Computed values

Q: What does DFT (r2SCAN) give for V6RhCu (space group Pm-3, cubic)?
A: The bulk modulus is 215 GPa.

Task: estimate the DFT (r2SCAN) result for the Zr12Tl3Sn (1 1 2) surface (space group Pmmm, orthorhombic).
Answer: surface energy 1.65 J/m2